Calculated properties

We ran N12-SX on the (110) facet of orthorhombic ZnCdS<sub>2</sub> (space group Pmn2<sub>1</sub>, orthorhombic) (10.2 Å thin film) and found that its calculated bandgap energy is 2.9 eV.
We ran HSE12 on the (11-20) surface of Ga3N2P (space group P3m1) (6.8 Å film) and found that its calculated bandgap energy is 2.1 eV.
We ran HSEsol on the (010) surface of BaMo2F8 (space group Immm) (12.5 Å film) (remark: not the ground state) and found that its calculated bandgap energy is 3.2 eV.
We ran SCAN+rVV10 on monoclinic Al<sub>2</sub>B<sub>4</sub>SbPAs<sub>4</sub> (space group Cm, monoclinic) and found that its calculated bandgap energy is 0.4 eV.
When Rb2PbO3 (space group Pnma) is calculated with hybrid DFT (HSE06), the calculated bandgap energy is 2.8 eV.
When rhombohedral AlCu<sub>5</sub>Co (space group R3m, rhombohedral) is calculated with DFT (r2SCAN), the calculated bandgap energy is 0.0 eV.
We ran DFT-PBEsol on the (001) facet of cubic CrAsTe (space group P2<sub>1</sub>3, cubic) (12.5 Å thin film) and found that its calculated bandgap energy is 0.2 eV.
When the (10-10) facet of rhombohedral CuAgF<sub>6</sub> (space group R-3, rhombohedral) (6.1 Å thin film) is calculated with hybrid DFT (HSE06), the calculated bandgap energy is 1.5 eV.